* La4SnS3 (space group No. 139): r2SCAN+rVV10 states at the Fermi level 0.39 per eV per atom
* Sc4Co2PtZn (space group No. 166): DFT-r2SCAN plasma frequency 2.61 eV, rms Fermi velocity 2.97 ×10⁵ m/s, resistivity times mean free path 22.9 ×10⁻¹⁶ Ω m², lowest plasma frequency 2.10 eV, highest plasma frequency 2.83 eV, resistivity times mean free path along best axis 19.3 ×10⁻¹⁶ Ω m²
* V3Co4Zn (space group P4/mmm): DFT-r2SCAN interband ε2 (3 eV) 28, interband ε2 (5 eV) 7.7
* NaAlSbH (space group No. 166): DFT-r2SCAN electron effective mass 0.29 m_e
* K2Pt(OH)6 (space group No. 147): r2SCAN+rVV10 shifted to the HSE06 gap refractive index at 589 nm (across c) 1.75, refractive index at 589 nm (along c) 1.80
* Ba2Ir3As4 (space group No. 69): DFT-r2SCAN field gradient Vzz (Ba) 6.70 ×10²¹ V/m², field gradient's asymmetry (Ba) 0.62, quadrupole coupling size (Ba) 38.2 MHz, highest NQR line (Ba) 20.3 MHz, field gradient Vzz (As) -13.5 ×10²¹ V/m², field gradient's asymmetry (As) 0.01
* Rb3PuF6 (space group No. 14): DFT-r2SCAN magnetic moment 0.5 μB/atom
* RuIr4Ga5 (space group P4/mmm): DFT-r2SCAN elastic constant (C11) 386 GPa, elastic constant (C12) 174 GPa, elastic constant (C13) 171 GPa, elastic constant (C33) 392 GPa, elastic constant (C44) 84.2 GPa, elastic constant (C66) 86.6 GPa
* Fr4ZnAs2 (space group No. 166): r2SCAN+rVV10 energy above hull 0.0 meV/atom, density 5.67 g/cm³, formation energy with spin-orbit coupling -0.543 eV/atom
* Y6Au5Ga (space group No. 71): DFT-r2SCAN reflectance (450 nm) 39 %, reflectance (550 nm) 43 %, reflectance (633 nm) 47 %, reflectance (650 nm) 48 %
* RhIr2Zn (space group No. 12): DFT-r2SCAN states at Fermi level with spin-orbit coupling 0.92 per eV per atom, cohesive energy with spin-orbit coupling 5.02 eV/atom
* LaY2ScTe4 (space group No. 10): r2SCAN+rVV10 mean Bader charge (La) 1.44 e, mean Bader charge (Y) 1.64 e, mean Bader charge (Sc) 1.50 e, mean Bader charge (Te) -1.56 e
* Sr6Co2RuO12 (space group No. 12): r2SCAN+U site moments (Co) 1.72 μB, site moments (Ru) 1.48 μB
* C12H32Er2O22 (space group No. 2): r2SCAN+rVV10 electron mass (at 21° from [101]) 3.2 m_e, electron mass (at 7° from [10−1]) 5.3 m_e, electron mass (at 5° from the normal to the ac plane) 11 m_e
* Co2CrSi (space group Fm-3m): DFT-r2SCAN calculated whole band gap of the insulating spin 1.70 eV
* Sc2IrGe2 (space group No. 12): DFT-r2SCAN states at the Fermi level per eV per atom of its element (Sc 3d) 0.56, states at the Fermi level per eV per atom of its element (Ir 5d) 0.33, states at the Fermi level per eV per atom of its element (Ge 4s) 0.012, states at the Fermi level per eV per atom of its element (Ge 4p) 0.20